Computed values

formula	system	functional	remark	mean formation energy per adsorbate (15.9 per nm², against CH4(g) and H2(g)) [eV]
C adlayer on the Ir(100) surface	supercell area of 1.19 nm²	r²SCAN+rVV10//rev-vdW-DF2	the surface itself rearranges; a forced packing, past saturation	2.19